Computed values

Compound & Symmetry & Method & Energy of mixing from Si5Ge3Sn2 and Si5C3Sn2 in the Cm structure [meV/atom] \\
\hline
Si$_5$Ge$_2$CSn$_2$ & Cm, monoclinic & DFT (r2SCAN) & 35.21 \\